Ti4ON3 (space group Pm-3m)
functional: r²SCAN, from the optical spectrum
plasma energy of the free electrons: 7.65 eV

CoMn2N3 (space group Imm2)
functional: r²SCAN, from the optical spectrum
plasma energy of the free electrons: 3.06 eV